Compound	Space group	Case	Functional	Remark	Result
Sb3S2	I4/mmm	-	r²SCAN+rVV10	-	near-Fermi-level density of states (DOS, window half-width ≈ 0.2 eV) 0.342 states/eV per atom
LaCuO₃	R3̄c, No. 167	-	M11-L	-	near-Fermi-level density of states (DOS, window half-width ≈ 0.2 eV) 0.262 states/eV per atom
MoPt2-type VPt₂	-	-	TM	-	near-Fermi-level density of states (DOS, window half-width ≈ 0.2 eV) 0.664 states/eV per atom; mean magnitude of the group velocity on the Fermi surface 4.776 10⁵ m/s; unscreened plasma energy averaged over polarisation directions 5.756 eV; mean ρ0 × λ over crystal directions 8.321 10⁻¹⁶ Ω m²
FeGa	Pm-3m	-	DFT (LDA)	-	near-Fermi-level density of states (DOS, window half-width ≈ 0.2 eV) 1.128 states/eV per atom; mean magnitude of the group velocity on the Fermi surface 2.939 10⁵ m/s; spin polarization near EF -69.25 %; max. atomic spin moment ms 0.654 Bohr magnetons
WTiRh₆	P6̄m2, No. 187	-	DFT-r2SCAN	-	near-Fermi-level density of states (DOS, window half-width ≈ 0.2 eV) 0.666 states/eV per atom
Y₂TeS	R3m, No. 160	-	DFT-PBEsol	doubtful: the average over energy may be far from the value at the Fermi level itself, and can even change the other way	near-Fermi-level density of states (DOS, window half-width ≈ 0.2 eV) 0.175 states/eV per atom
SrPtCu	P6̄m2, No. 187	keeping the SrPtZn lattice	DFT-HSE06	-	near-Fermi-level density of states (DOS, window half-width ≈ 0.2 eV) 0.277 states/eV per atom; mean magnitude of the group velocity on the Fermi surface 9.053 10⁵ m/s
CaCuAs	P6₃/mmc, No. 194	-	PBEsol+D3	-	near-Fermi-level density of states (DOS, window half-width ≈ 0.2 eV) 0.129 states/eV per atom